Simulation summary

When phosphorus on a lattice site in diamond-cubic germanium (1-in-32 replacement) is calculated with SevenNet-l3i5 (machine-learned potential), the substitutional energy is 0.1 eV. We ran r²SCAN on orthorhombic Y<sub>3</sub>Ag<sub>2</sub>AuMg<sub>3</sub> (Amm2) and found that its average distance from Au to its 6 nearest neighbors is 2.863 angstrom. We ran r²SCAN on Sn substituting for Al (site 1 of 4) in Ta3Al5 (Pmmm) (20% Sn) and found that its electronic DOS in a window of about ±0.4 eV centered on the Fermi energy is 0.533 states/eV per atom. When a nanosheet of CdCl2-type manganese(II) chloride (1-layer) is calculated with PBEsol (remark: not the ground state), the magnetic moment is 1.7 μB/atom. When a neutral vacancy on the aluminum sublattice (3-fold site) in trigonal Al<sub>2</sub>NP (P3m1) (36 atoms per supercell) is calculated with PBE+D4, the computed highest occupied to lowest unoccupied eigenvalue gap is 0.000 eV. When Al8AsP7 (P3m1) is calculated with PBEsol, the theoretical density is 2.538 g/cm^3, the mean nearest-neighbor separation is 2.372 angstrom, the a is 7.759 angstrom, the lattice parameter c is 6.368 angstrom, the average distance from As to its 4 nearest neighbors is 2.436 angstrom and the average distance from P to its 4 nearest neighbors is 2.372 angstrom. We ran LDA on the rhombohedral InGaNAs (11-20) surface (R3m) (7.4 Å thin film) and found that its IP is 5.2 eV. We ran rVV10 on the orthorhombic Na<sub>2</sub>PtO<sub>2</sub> (010) surface (Immm) (9.3 Å thin film) (remark: doubtful: it includes the strain energy of another functional's geometry) and found that its surface formation energy is 0.9 J m⁻².